First-principles data

Crystal	Symmetry	System	Functional	Result
La4 O4 Se1 Te1	#123	temperature: 300	Boltzmann equation in PET-MAD (on a structure that the potential relaxed and DFT didn't)	directionally averaged lattice contribution to the thermal conductivity at 300 K (MLFF + BTE) 8.00 W m⁻¹ K⁻¹; lattice contribution to the thermal conductivity at 300 K, maximum over all directions (Boltzmann transport, machine-learnt potential) 10.60 W m⁻¹ K⁻¹; lattice contribution to the thermal conductivity at 300 K, minimized over direction (Boltzmann equation, ML interatomic potential) 2.80 W m⁻¹ K⁻¹; max/min LTC anisotropy at 300 K (MLIP-BTE) 3.81; direction-averaged LTC in the isotopically pure limit at 300 K (MLP-based phonon BTE) 8.10 W m⁻¹ K⁻¹; mean ratio of phonon linewidth to phonon frequency at 300 K from the Boltzmann equation with MLIP force constants 1.6 %
CsTaTeO6	Imma	temperature: 300	Boltzmann equation in PET-MAD, on a structure that the potential relaxed and DFT didn't	directionally averaged lattice contribution to the thermal conductivity at 300 K (MLFF + BTE) 5.28 W m⁻¹ K⁻¹; lattice contribution to the thermal conductivity at 300 K, maximum over all directions (Boltzmann transport, machine-learnt potential) 5.79 W m⁻¹ K⁻¹; lattice contribution to the thermal conductivity at 300 K, minimized over direction (Boltzmann equation, ML interatomic potential) 4.36 W m⁻¹ K⁻¹; max/min LTC anisotropy at 300 K (MLIP-BTE) 1.33; direction-averaged LTC in the isotopically pure limit at 300 K (MLP-based phonon BTE) 5.30 W m⁻¹ K⁻¹; mean ratio of phonon linewidth to phonon frequency at 300 K from the Boltzmann equation with MLIP force constants 1.5 %
Tl2ScGa3O9	P63cm	temperature: 300	Boltzmann equation in PET-MAD, on a structure that the potential relaxed and DFT didn't	directionally averaged lattice contribution to the thermal conductivity at 300 K (MLFF + BTE) 7.27 W m⁻¹ K⁻¹; lattice contribution to the thermal conductivity at 300 K, maximum over all directions (Boltzmann transport, machine-learnt potential) 8.76 W m⁻¹ K⁻¹; lattice contribution to the thermal conductivity at 300 K, minimized over direction (Boltzmann equation, ML interatomic potential) 6.53 W m⁻¹ K⁻¹; max/min LTC anisotropy at 300 K (MLIP-BTE) 1.34; direction-averaged LTC in the isotopically pure limit at 300 K (MLP-based phonon BTE) 7.36 W m⁻¹ K⁻¹; mean ratio of phonon linewidth to phonon frequency at 300 K from the Boltzmann equation with MLIP force constants 2.0 %
K2 O3 Pb2	#199	temperature: 300	Boltzmann equation in PET-MAD, on a structure that the potential relaxed and DFT didn't	directionally averaged lattice contribution to the thermal conductivity at 300 K (MLFF + BTE) 0.85 W m⁻¹ K⁻¹; lattice contribution to the thermal conductivity at 300 K, maximum over all directions (Boltzmann transport, machine-learnt potential) 0.85 W m⁻¹ K⁻¹; lattice contribution to the thermal conductivity at 300 K, minimized over direction (Boltzmann equation, ML interatomic potential) 0.85 W m⁻¹ K⁻¹; max/min LTC anisotropy at 300 K (MLIP-BTE) 1.00; direction-averaged LTC in the isotopically pure limit at 300 K (MLP-based phonon BTE) 0.85 W m⁻¹ K⁻¹; mean ratio of phonon linewidth to phonon frequency at 300 K from the Boltzmann equation with MLIP force constants 6.7 %
Rb2Se	Pnma	temperature: 300	Boltzmann equation in PET-MAD, on a structure that the potential relaxed and DFT didn't	directionally averaged lattice contribution to the thermal conductivity at 300 K (MLFF + BTE) 0.54 W m⁻¹ K⁻¹; lattice contribution to the thermal conductivity at 300 K, maximum over all directions (Boltzmann transport, machine-learnt potential) 0.61 W m⁻¹ K⁻¹; lattice contribution to the thermal conductivity at 300 K, minimized over direction (Boltzmann equation, ML interatomic potential) 0.51 W m⁻¹ K⁻¹; max/min LTC anisotropy at 300 K (MLIP-BTE) 1.19; direction-averaged LTC in the isotopically pure limit at 300 K (MLP-based phonon BTE) 0.54 W m⁻¹ K⁻¹; mean ratio of phonon linewidth to phonon frequency at 300 K from the Boltzmann equation with MLIP force constants 6.5 %
Al1 O4 W1	#12	temperature: 300	Boltzmann equation in PET-MAD, on a structure that the potential relaxed and DFT didn't	directionally averaged lattice contribution to the thermal conductivity at 300 K (MLFF + BTE) 30.32 W m⁻¹ K⁻¹; lattice contribution to the thermal conductivity at 300 K, maximum over all directions (Boltzmann transport, machine-learnt potential) 40.69 W m⁻¹ K⁻¹; lattice contribution to the thermal conductivity at 300 K, minimized over direction (Boltzmann equation, ML interatomic potential) 18.34 W m⁻¹ K⁻¹; max/min LTC anisotropy at 300 K (MLIP-BTE) 2.22; direction-averaged LTC in the isotopically pure limit at 300 K (MLP-based phonon BTE) 30.62 W m⁻¹ K⁻¹; mean ratio of phonon linewidth to phonon frequency at 300 K from the Boltzmann equation with MLIP force constants 0.9 %
huntite (CaMg3(CO3)4)	-	temperature: 300	Boltzmann equation in PET-MAD, on a structure that the potential relaxed and DFT didn't	directionally averaged lattice contribution to the thermal conductivity at 300 K (MLFF + BTE) 4.05 W m⁻¹ K⁻¹; lattice contribution to the thermal conductivity at 300 K, maximum over all directions (Boltzmann transport, machine-learnt potential) 5.26 W m⁻¹ K⁻¹; lattice contribution to the thermal conductivity at 300 K, minimized over direction (Boltzmann equation, ML interatomic potential) 3.45 W m⁻¹ K⁻¹; max/min LTC anisotropy at 300 K (MLIP-BTE) 1.53; direction-averaged LTC in the isotopically pure limit at 300 K (MLP-based phonon BTE) 4.08 W m⁻¹ K⁻¹; mean ratio of phonon linewidth to phonon frequency at 300 K from the Boltzmann equation with MLIP force constants 2.0 %
Ag1 Fr3 Si4	#59	temperature: 300	Boltzmann equation in PET-MAD, on a structure that the potential relaxed and DFT didn't	directionally averaged lattice contribution to the thermal conductivity at 300 K (MLFF + BTE) 0.48 W m⁻¹ K⁻¹; lattice contribution to the thermal conductivity at 300 K, maximum over all directions (Boltzmann transport, machine-learnt potential) 0.84 W m⁻¹ K⁻¹; lattice contribution to the thermal conductivity at 300 K, minimized over direction (Boltzmann equation, ML interatomic potential) 0.21 W m⁻¹ K⁻¹; max/min LTC anisotropy at 300 K (MLIP-BTE) 3.96; direction-averaged LTC in the isotopically pure limit at 300 K (MLP-based phonon BTE) 0.48 W m⁻¹ K⁻¹; mean ratio of phonon linewidth to phonon frequency at 300 K from the Boltzmann equation with MLIP force constants 4.5 %
CuCoO2 delafossite	-	temperature: 300, grain: 20	Boltzmann equation in PET-MAD, on a structure that the potential relaxed and DFT didn't	directionally averaged lattice contribution to the thermal conductivity at 300 K (MLFF + BTE) 99.88 W m⁻¹ K⁻¹; lattice contribution to the thermal conductivity at 300 K, maximum over all directions (Boltzmann transport, machine-learnt potential) 103.23 W m⁻¹ K⁻¹; lattice contribution to the thermal conductivity at 300 K, minimized over direction (Boltzmann equation, ML interatomic potential) 98.21 W m⁻¹ K⁻¹; max/min LTC anisotropy at 300 K (MLIP-BTE) 1.05; direction-averaged LTC in the isotopically pure limit at 300 K (MLP-based phonon BTE) 102.35 W m⁻¹ K⁻¹; mean ratio of phonon linewidth to phonon frequency at 300 K from the Boltzmann equation with MLIP force constants 1.2 %
La4 O6 Te3 Y2	#139	temperature: 300	Boltzmann equation in PET-MAD, on a structure that the potential relaxed and DFT didn't	directionally averaged lattice contribution to the thermal conductivity at 300 K (MLFF + BTE) 8.33 W m⁻¹ K⁻¹; direction-averaged LTC in the isotopically pure limit at 300 K (MLP-based phonon BTE) 8.53 W m⁻¹ K⁻¹; mean ratio of phonon linewidth to phonon frequency at 300 K from the Boltzmann equation with MLIP force constants 1.5 %; wave-like tunneling fraction of κ_L at 300 K from the Boltzmann transport equation with a machine learning potential 2 %; fraction of the scattering of heat-carrying phonons arising from four-phonon (4ph) processes at 300 K in a Boltzmann transport calculation with a machine learning interatomic potential (MLIP) 11 %; mean free path above which phonons carry half of the heat at 300 K (Boltzmann transport, machine-learned potential) 24.1 nm
Be2 N3 Ta1	#36	temperature: 300, grain: 20	Boltzmann equation in PET-OMAD (on a structure that the potential relaxed and DFT didn't)	directionally averaged lattice contribution to the thermal conductivity at 300 K (MLFF + BTE) 14.70 W m⁻¹ K⁻¹; lattice contribution to the thermal conductivity at 300 K, maximum over all directions (Boltzmann transport, machine-learnt potential) 18.00 W m⁻¹ K⁻¹; lattice contribution to the thermal conductivity at 300 K, minimized over direction (Boltzmann equation, ML interatomic potential) 9.50 W m⁻¹ K⁻¹; max/min LTC anisotropy at 300 K (MLIP-BTE) 1.90; direction-averaged LTC in the isotopically pure limit at 300 K (MLP-based phonon BTE) 14.70 W m⁻¹ K⁻¹; mean ratio of phonon linewidth to phonon frequency at 300 K from the Boltzmann equation with MLIP force constants 0.9 %
Ba1 Ce1 O4 Rb2	#12	temperature: 300	Boltzmann equation in PET-OMat, on a structure that the potential relaxed and DFT didn't	directionally averaged lattice contribution to the thermal conductivity at 300 K (MLFF + BTE) 2.11 W m⁻¹ K⁻¹; lattice contribution to the thermal conductivity at 300 K, maximum over all directions (Boltzmann transport, machine-learnt potential) 2.60 W m⁻¹ K⁻¹; lattice contribution to the thermal conductivity at 300 K, minimized over direction (Boltzmann equation, ML interatomic potential) 1.49 W m⁻¹ K⁻¹; max/min LTC anisotropy at 300 K (MLIP-BTE) 1.74; direction-averaged LTC in the isotopically pure limit at 300 K (MLP-based phonon BTE) 2.12 W m⁻¹ K⁻¹; mean ratio of phonon linewidth to phonon frequency at 300 K from the Boltzmann equation with MLIP force constants 5.9 %
F2 Lu1 S2 Sm1	#166	temperature: 300	Boltzmann equation in PET-OMat, on a structure that the potential relaxed and DFT didn't	directionally averaged lattice contribution to the thermal conductivity at 300 K (MLFF + BTE) 5.79 W m⁻¹ K⁻¹; lattice contribution to the thermal conductivity at 300 K, maximum over all directions (Boltzmann transport, machine-learnt potential) 6.37 W m⁻¹ K⁻¹; lattice contribution to the thermal conductivity at 300 K, minimized over direction (Boltzmann equation, ML interatomic potential) 4.64 W m⁻¹ K⁻¹; max/min LTC anisotropy at 300 K (MLIP-BTE) 1.37; direction-averaged LTC in the isotopically pure limit at 300 K (MLP-based phonon BTE) 5.82 W m⁻¹ K⁻¹; mean ratio of phonon linewidth to phonon frequency at 300 K from the Boltzmann equation with MLIP force constants 3.0 %
Ag1 Cu2 Se4 Ta1	#111	temperature: 300	Boltzmann equation in PET-MAD, on a structure that the potential relaxed and DFT didn't	directionally averaged lattice contribution to the thermal conductivity at 300 K (MLFF + BTE) 1.48 W m⁻¹ K⁻¹; lattice contribution to the thermal conductivity at 300 K, maximum over all directions (Boltzmann transport, machine-learnt potential) 1.57 W m⁻¹ K⁻¹; lattice contribution to the thermal conductivity at 300 K, minimized over direction (Boltzmann equation, ML interatomic potential) 1.30 W m⁻¹ K⁻¹; max/min LTC anisotropy at 300 K (MLIP-BTE) 1.21; direction-averaged LTC in the isotopically pure limit at 300 K (MLP-based phonon BTE) 1.48 W m⁻¹ K⁻¹; mean ratio of phonon linewidth to phonon frequency at 300 K from the Boltzmann equation with MLIP force constants 3.2 %
Na1 O5 Si2 Tl1	#14	temperature: 300	Boltzmann equation in PET-MAD, on a structure that the potential relaxed and DFT didn't	directionally averaged lattice contribution to the thermal conductivity at 300 K (MLFF + BTE) 1.47 W m⁻¹ K⁻¹; lattice contribution to the thermal conductivity at 300 K, maximum over all directions (Boltzmann transport, machine-learnt potential) 1.95 W m⁻¹ K⁻¹; lattice contribution to the thermal conductivity at 300 K, minimized over direction (Boltzmann equation, ML interatomic potential) 0.63 W m⁻¹ K⁻¹; max/min LTC anisotropy at 300 K (MLIP-BTE) 3.08; direction-averaged LTC in the isotopically pure limit at 300 K (MLP-based phonon BTE) 1.47 W m⁻¹ K⁻¹; mean ratio of phonon linewidth to phonon frequency at 300 K from the Boltzmann equation with MLIP force constants 4.7 %
RbZnAlP2	P3m1	temperature: 300	Boltzmann equation in PET-MAD, on a structure that the potential relaxed and DFT didn't	directionally averaged lattice contribution to the thermal conductivity at 300 K (MLFF + BTE) 5.50 W m⁻¹ K⁻¹; lattice contribution to the thermal conductivity at 300 K, maximum over all directions (Boltzmann transport, machine-learnt potential) 7.13 W m⁻¹ K⁻¹; lattice contribution to the thermal conductivity at 300 K, minimized over direction (Boltzmann equation, ML interatomic potential) 2.23 W m⁻¹ K⁻¹; max/min LTC anisotropy at 300 K (MLIP-BTE) 3.20; direction-averaged LTC in the isotopically pure limit at 300 K (MLP-based phonon BTE) 5.58 W m⁻¹ K⁻¹; mean ratio of phonon linewidth to phonon frequency at 300 K from the Boltzmann equation with MLIP force constants 1.6 %